First-principles data

r2SCAN+rVV10 with HSE06 band edges gives P-1 HfZrO4(001) [baddeleyite (001)] with a P63/mmc Nb2AlC(0001) overlayer (remark: this method failed a lab check: a barrier's change between two metals on one substrate) a ΦBn of 1.16 eV and a ΦBp of 4.21 eV.

r2SCAN+rVV10 with HSE06 band edges gives Fd-3m Pd13Te3(110) on P-4m2 InGaSb2(100) [zincblende (110)] (remark: this method failed a lab check: a barrier's change between two metals on one substrate) a ΦBn of -0.13 eV and a ΦBp of 0.25 eV.

r2SCAN with HSE06 band edges gives IrO2 on GaAs(001) (remark: this method failed a lab check: a barrier's change between two contacts on one III–V crystal; this method failed a lab check: a barrier's change between two nitrides or other such compounds on Si or Ge) a ΦBn of 0.97 eV and a ΦBp of 0.25 eV.

r2SCAN+rVV10 with HSE06 band edges predicts that Ni(111) on top of TiO2(001) (anatase structure) has a ΦBn of 0.43 eV. Experiment gives Ni on TiO2 (rutile) a Schottky barrier for electrons of 1.1 eV (film, 298 K, effective barrier, thermally grown oxide on Ti, current-voltage).